Crystal  Space group  System  Theory  Remark  Result
NiZnAs  F-43m  Ag substituting for Ni, 1 in 8  SCAN  -  density of states within about 0.4 eV of the Fermi energy 0.339 states/eV per atom
BaSr2Au6  -  thin (10-10)-oriented layer, about 7 Å thick ({11-20} on the underlying hexagonal axes), with Ag for the outermost Au  r2SCAN  -  computed energy gap 0.00 eV
Ta2RuCo5  Cmmm  Ag substituting for Ru, 1 in 4  HSE12s  -  density of states within about 0.4 eV of the Fermi energy 0.290 states/eV per atom
ZrCoGe  P4/nmm  -  PBEsol  -  a-axis length 3.789 Å; c-axis lattice parameter 6.389 Å; density 8.065 g/cc; average nearest-neighbour interatomic distance 2.513 Å; minimum nearest-neighbour distance 2.398 Å
Ba3Ge4  Cmmm  neutral Ba vacancy (site 2 of 5), 28-atom cell, Ba-rich  PBEsol  -  energy of formation 2.88 eV
UCu2Si2  I4/mmm  (100) surface, 5.8 Å film  PBEsol  -  average nearest-neighbour interatomic distance 2.454 Å; vertical distance between the film's topmost and bottommost nuclei 4.031 Å; minimum nearest-neighbour distance 2.321 Å
AuInBi  R-3m  -  HSE06  doubtful: it includes the strain energy of another functional's geometry  formation energy -0.13 eV atom⁻¹
NbWAl6  C2/m, monoclinic  neutral aluminum vacancy (next to 8 Al, 2 Nb and 2 W), 24-atom cell  optB88-vdW  -  density of states within about 0.4 eV of the Fermi energy 0.199 states/eV per atom
Mg3Cd3Zn2O8  Amm2, orthorhombic  neutral cadmium vacancy (site 1 of 2), 32-atom cell, from the pure elements  PBEsol  doubtful  energy of formation 3.24 eV
Ca2Mg3Zn  P6_3/mmc, hexagonal  -  PBEsol  -  density of states within about 0.4 eV of the Fermi energy 0.593 states/eV per atom
Ba2LaCu5S6  C2/m, monoclinic  antimony on the sulfur site (3-fold site), 1 in 12  HSE06  doubtful: it includes the strain energy of another functional's geometry  substitution energy E_sub 2.57 eV
Ge7C  Pm, monoclinic  aluminum on the germanium site (site 3 of 7), 1 in 28  PBEsol  -  substitution energy E_sub -0.14 eV
BiSb5Se9  Cm  -  r2SCAN+D3(BJ)  -  mixing energy relative to Bi2Se3 and Sb2Se3 in the R-3m structure -0.089 meV/atom
RbKSe5  Cm  (010) surface, 8.4 Å film  HSE06  -  computed energy gap 1.79 eV
Sc3In2Al  P4/mmm, tetragonal  -  r2SCAN  -  density of states within about 0.4 eV of the Fermi energy 0.759 states/eV per atom
LiNbO3-type ZnGeO3  R3c, rhombohedral  gallium on the zinc site, 1 in 8  PET-OMAD-S (machine-learned potential)  -  substitution energy E_sub -0.31 eV
V7W2Mo2  C2/m, monoclinic  (001) facet, 17.1 Å film  r2SCAN  -  work function Φ 4.15 eV
B5P2AsBiSb  P1, triclinic  -  HSE03  -  orientationally averaged effective hole mass (harmonic average) 0.346 m_e; isotropic shear modulus μ (Hill approximation) 122.6 GPa; E_VRH 281.5 GPa; highest Gamma-point phonon wavenumber of the calculated cell 763.4 cm⁻¹; mixing energy relative to B5P2AsSb2 and B5P2AsBi2 in the P1 structure 0.157 meV/atom; Poisson's ratio from the Hill-averaged bulk and shear moduli 0.148
W6IrAl  Pm-3, cubic  -  r2SCAN  -  density of states within about 0.4 eV of the Fermi energy 0.726 states/eV per atom
BaPbNb2O6  P4/mmm  -  r2SCAN  -  computed energy gap 0.00 eV
Cd3HgS2Te2  P3m1, trigonal  (11-20) facet, 6.5 Å film  r2SCAN+D3(BJ)  -  IP 5.74 eV
Ni2InTaO6  R3, rhombohedral  nitrogen on the oxygen site (site 1 of 2), 1 in 24  DD-r2SCANH  -  computed largest Eg near the Fermi energy 2.115 eV; computed gap between the highest occupied and lowest unoccupied levels 2.115 eV; total magnetization of the cell 1 μB; largest local spin magnetic moment μ_spin 1.725 μB
Pd3Ag4  Immm, orthorhombic  (100) facet, 4.2 Å film  HSE06  doubtful: it includes the strain energy of another functional's geometry  γ_surf 1.17 J/m^2
Ga5Al3TeSe7  P3m1, trigonal  -  rVV10  -  elastic stiffness coefficient c13 11.88 GPa; elastic stiffness coefficient c33 37.47 GPa; elastic stiffness coefficient c44 8.46 GPa; Poisson's ratio from the Hill-averaged bulk and shear moduli 0.265
Fe2RhPd9  P4/mmm  neutral Pd vacancy (site 1 of 4), 48-atom cell  PBEsol+DMFT  -  largest long-lived d-shell local moment in the paramagnetic state 3.033 μB; largest equal-time local magnetic moment of any d shell 3.135 μB
Sc5Ni2Bi  I4/mcm  neutral Bi vacancy, 32-atom cell, from the pure elements  PBEsol  -  energy of formation 2.91 eV
PdTe4  Pmna  Se substituting for Te (4-fold site), 1 in 32  rVV10  -  density of states within about 0.4 eV of the Fermi energy 0.549 states/eV per atom
Cd4SSe3  Pm, monoclinic  -  B3LYP  -  computed largest Eg near the Fermi energy 1.849 eV; computed gap between the highest occupied and lowest unoccupied levels 1.849 eV
Pt4NiCu5  -  thin (100)-oriented layer, about 13 Å thick (on the ordered crystal's own axes)  r2SCAN  doubtful  work function Φ 4.96 eV
LaBiO3  R-3, rhombohedral  (0001) facet, 9.9 Å film  r2SCAN  -  computed minimum vertical band gap 1.721 eV
NbRu2RhAl2  P4mm, tetragonal  (110) facet, 6.5 Å film  MACE-MPA-0 (machine-learned potential)  -  γ_surf 2.02 J/m^2
Fe3Co3Pt2  Fmmm, orthorhombic  -  N12  -  formation energy -0.07 eV atom⁻¹